* Au2Cu5 (C2/m): DFT (PBE) average DOS within approximately ±0.2 eV of the Fermi level 0.277 states/eV per atom
* ordered Ta0.2Nb0.8N(001) (I4/m), 6.5 Å thick layer: DFT (PBE) (remark: doubtful) average DOS within approximately ±0.2 eV of the Fermi level 0.647 states/eV per atom